Calculated properties

## dried amorphous SiO2, with strained, exposed Si and 1.4 free OH per nm², O atom (in C8H11O2Si; bonded to C and Si; one of 2 alike) of reacted SiPh(OMe)3 (split into C8H11O2Si (on O) and CH3O (on Si)), coverage 0.69 per nm²
r2SCAN ΔSCF on r2SCAN+rVV10 geometries results
remark: not checked against measurements; one small patch, and a learned potential made the glass; the surface is metastable, as it has a lower form; other products may be lower
core-level O 1s binding-energy shift (relative to O bonded to C and Si in gaseous SiPh(OMe)3): -0.83 eV
initial-state part of the O 1s shift (relative to O bonded to C and Si in gaseous SiPh(OMe)3): -0.27 eV
final-state (screening) part of the O 1s shift (relative to O bonded to C and Si in gaseous SiPh(OMe)3): -0.56 eV

## H_i in a-In-Ga-O (In:Ga = 1:1), simulation cell of 180 atoms, sample ID 2, Fermi level at the conduction band bottom, energies vs. ½H₂
DD-PBE0 results
remark: a learned potential made the glass; not checked against measurements; includes a lasting rearrangement of the glass
most-stable-site formation energy (charge -1, OH plus two adjacent trapped electrons): 0.25 eV

## interstitial H in amorphous In-Ga-Zn-O with an In:Ga:Zn atomic ratio of 1:2:1
HISS results
remark: a learned potential made the glass; leaves out levels buried in the valence band
inter-site standard deviation of the occupied Kohn-Sham eigenvalue of H, charge -1: 0.19 eV

## hydroxylated m-HfO₂(1̄11) slab with 2.3 singly coordinated and 2.3 bridge-bonded OH groups per nm² of surface, C atom (in C3H8HfN; bonded to 2 H, N and C) of the adsorbed product of the step O-H* + (O)2Hf(NEtMe)2* → (O)3Hf(NEtMe)* + HNEtMe (earlier: Hf(NEtMe)4 binds at O-H and loses NEtMe as HNEtMe, then the grafted group loses NEtMe as HNEtMe to another O-H), adsorption density 0.76 nm⁻²
r2SCAN ΔSCF on r2SCAN+rVV10 geometries results
remark: not checked against measurements; the product may have lower forms
C 1s CLS relative to C bonded to 2 H, one N and one C in an isolated Hf(NEtMe)4 molecule: 0.02 eV
initial-state part of the C 1s shift (relative to C bonded to 2 H, N and C in gaseous Hf(NEtMe)4): 0.71 eV
final-state (screening) part of the C 1s shift (relative to C bonded to 2 H, N and C in gaseous Hf(NEtMe)4): -0.69 eV

## Sr:ZrO₂ in the antipolar Pbca phase, 3.12 cation% Sr, with compensating V_O on 1.56% of O sites, εxx = εyy = 0% referred to the polar phase's (111) plane, this phase's own lowest-energy orientation, one SQS realization, Zr₃₁SrO₆₃
LDA results
remark: not checked against measurements
film energy relative to the polar orthorhombic phase (Pca2_1) film: -11.3 meV per formula unit

## adlayer of NiCp on Ni(111), 1.32 nm² surface supercell
r2SCAN+rVV10//rev-vdW-DF2 results
remark: not checked against measurements
mean reaction energy per adsorbate for forming the adlayer from Ni(s), CH₄(g) and H₂(g), at 0.8 nm⁻²: 5.81 eV
mean reaction energy per adsorbate for forming the adlayer from Ni(s), CH₄(g) and H₂(g), at 1.5 nm⁻²: 5.72 eV

## SiO₂ on fully strained Si₀.₇₅Ge₀.₂₅(110) (a∥ = a_Si), Si dangling bond (backed by three Si, a centre of the Pb family) with added F near the interface, 1.0 angstroms inside the Si₀.₇₅Ge₀.₂₅ from interface 1
HSE06 results
remark: one site in one model
total spin magnetization in charge state 0: 0.00 Bohr magnetons
closest-neighbor bond length of the F atom, to Si, charge state 0: 1.617 angstrom
net atomic charge on the F atom from IAO population analysis, charge state 0: -0.54 e

## gas-phase dissociation SeH(OEt) → Se(OEt) + H
B2GP-PLYP-D3(BJ)//ωB97X-D3(BJ) results
remark: not checked against measurements
ΔE_diss(0 K): 2.86 eV

## CH₃ adsorbate on the Co/Si-terminated CoSi(100) facet
rev-vdW-DF2 results
remark: this method missed its lab check on binding energies
adsorption free energy in the harmonic approximation at 200 °C and 10 Pa: -1.03 eV
adsorption free energy in the harmonic approximation at 300 °C and 10 Pa: -0.78 eV
adsorption free energy in the harmonic approximation at 400 °C and 10 Pa: -0.53 eV

## anatase TiO₂ with 1 Ti replaced by Si in a supercell of 8 formula units, (001) film, 0% epitaxial strain, P4̄2m phase, ideal anatase axes, a ≤ b, monodomain, at constant strain and T = 0 K
PBEsol results
remark: the same calculation in r2SCAN+rVV10 missed its lab check
mean static relative permittivity: 38.8
static k value in the film thickness direction: 25.2
zero-frequency relative permittivity along a: 45.6
static permittivity εb: 45.6
static dielectric tensor component εcc: 25.2

## bare copper(111), reaction HfCp(NMe2)3 → C11H22HfN3* + H* (by C-H scission; HfCp(NMe2)3 = (cyclopentadienyl)tris(dimethylamido)hafnium) at a full inhibitor layer of iodoethane (bound by EtI → C2H5* + I*; 2.7 per nm²), less one molecule per cell,, 1.48 nm² surface unit cell
r2SCAN+rVV10 results
remark: not checked against measurements
ETS − E(separated reactants): -0.43 eV
Ea from the adsorbed state: 0.76 eV
change in transition-state energy due to the inhibitor (inhibited − uninhibited, most favorable site on each): 0.22 eV

## the gas-phase reaction [AgI]2 → 2 AgI
ωB97M(2)//PBE0-D3(BJ) results
remark: not checked against measurements
ΔH_298K of dissociation: 200.7 kJ mol⁻¹